## Sn4GeS5Se5 (P3m1), Cl substituting for S (site 5 of 5), 20% Cl
PBE+D3(BJ) results
theoretical energy gap between occupied and unoccupied states: 0.000 eV